When CaCrO₃ (Pnma) is calculated with r2SCAN+U+rVV10, without spin-orbit coupling, over all directions, the effective mass of electrons is 9.73 mₑ.
We ran r²SCAN on SrNi₄O₈ (R3̄m) and found that its site magnetic moment (max.) is 1.66 Bohr magnetons, its μ_0M is 0.00 T and its energy by which FM order is favored over the best competing order is -5 meV per magnetic atom.
We ran HSE on Ba18Sr35HgO54 (P1) and found that its computed energy gap is 3.32 eV.
When a (102)-oriented AgMg₂GaTe₄ surface (I4̄2m) is calculated with the study of adsorption in HSE06 (starting from r2SCAN+rVV10's structures), the CO adsorption energy (HSE06) is -0.35 eV.
When ZrAgIn (F4̄3m) is calculated with r²SCAN, the rigidity modulus is 46 GPa and the E is 120 GPa.
When CeZn₅ (P6/mmm) is calculated with r2SCAN+rVV10 (remark: the magnetic order is undecided), the site magnetic moment (max.) is 0.92 Bohr magnetons, the μ_0M is 0.12 T and the absolute DOS spin polarization at E_F is 38 %.
When a (310)-oriented CaAl₁₂ surface (I4/mmm) is calculated with r²SCAN, the electron work function is 4.04 eV.
When the (210) surface of Gd2Si2O7 (Pnma) is calculated with r²SCAN, the surface energy γ is 1.12 J/m².